BaZn4GeAs2 [#123] / r2SCAN meta-GGA / formation energy -0.47 eV/atom
RbFeSi2O6 [#15] / r²SCAN+U / formation energy -2.57 eV/atom
InAl3Sb4 [P-43m] / r²SCAN+rVV10 / formation energy -0.22 eV/atom
rock-salt RbF [Fm-3m], no spin / r2SCAN meta-GGA / formation energy -2.88 eV/atom [observed: RbF (Fm-3m): formation enthalpy = -549 kJ/mol (298 K)]
Mg3BN3 [#194] / r²SCAN+rVV10 / formation energy -1.06 eV/atom
perovskite CaTcO3 / r2SCAN meta-GGA / formation energy -2.43 eV/atom
Sc5Ni2Bi [#140], no spin / r2SCAN meta-GGA / formation energy -0.47 eV/atom
Li4Fe3Cr3Sb2O16 [Cm] / r²SCAN+U / formation energy -2.05 eV/atom
GdCoGa5 [#123] / r2SCAN meta-GGA / formation energy -0.44 eV/atom
Hf2NiAl3 [#166] / r2SCAN meta-GGA / formation energy -0.59 eV/atom
wolframite-type ScTaO4 / r²SCANh / formation energy -3.51 eV/atom
CrOF [#59] / r²SCAN+U+rVV10 / formation energy -2.64 eV/atom
Ba2B10O17 [#2] / r2SCAN meta-GGA / formation energy -2.77 eV/atom
L12 MnZn3 [Pm-3m] / r2SCAN meta-GGA / formation energy -0.10 eV/atom
Ti3Si2 [#127] / r2SCAN meta-GGA / formation energy -0.80 eV/atom
In4GeS4 [#205] / r2SCAN meta-GGA / formation energy -0.64 eV/atom
Cu2InBS4 [I-42m] / r2SCAN meta-GGA / formation energy -0.52 eV/atom
knebelite (MnFeSiO4) / r²SCAN+U+rVV10 / formation energy -2.35 eV/atom
PdSeS [#19] / r2SCAN meta-GGA / formation energy -0.33 eV/atom
CuAlGeTe4 [I-4] / r²SCAN+rVV10 / formation energy -0.25 eV/atom
ZnNi2O4 [#88] / DFT (PBEsol) / formation energy -1.03 eV/atom
Ba2Cu2O3 [#12] / r2SCAN meta-GGA / formation energy -1.83 eV/atom
Cs2ZnTe [#225] / r²SCAN+rVV10 / formation energy -0.66 eV/atom
Co8Pt3 [#139] / r2SCAN meta-GGA / formation energy -0.04 eV/atom